1. clean Ru(0001), surface Ru atom (bonded to H and 9 Ru, and to C of the adsorbate; 0.2 Å above the adsorbate-free surface's top heavy atom) beside the adsorbed product of the step C5H5* → C5H4* + H* (earlier: Cp is adsorbed alone), surface concentration Γ = 0.99 nm⁻²: RPBE ΔSCF on r2SCAN+rVV10 geometries (remark: its lab check passed, but had no case like this; the product may have lower forms) Ru 3d5/2 BE (vs. E$_F$, one-point calibration to experiment) 279.86 eV, Ru 3d5/2 CLS relative to the substrate component -0.13 eV
2. clean RuAl(110) surface, surface Ru atom (bonded to 6 Al and 4 Ru, and to Ti of the adsorbate; 0.2 Å below the adsorbate-free surface's top heavy atom) beside intact adsorbed TiCl4, surface concentration Γ = 1.00 nm⁻²: RPBE ΔSCF on r2SCAN+rVV10 geometries (remark: its lab check passed, but had no case like this; partly dissociated, with a bond stretched by over 18%; its calibration, in a metal, may not carry over; at best metastable, as a reacted form is lower) Ru 3d5/2 BE (vs. E$_F$, one-point calibration to experiment) 279.15 eV
3. clean Pt(111), Ru atom (in O3Ru; bonded to 3 O, and to Pt of the surface) of the adsorbed product of the step RuO4 → RuO3* + O*, surface concentration Γ = 0.94 nm⁻²: r2SCAN ΔSCF on r2SCAN+rVV10 geometries (remark: its lab check passed, but had no case like this; the program warned about the relaxation's electronic state; its calibration, in a metal, may not carry over; the product may have lower forms; less sure for a transition metal in a compound) Ru 3d5/2 BE (vs. E$_F$, one-point calibration to experiment) 282.27 eV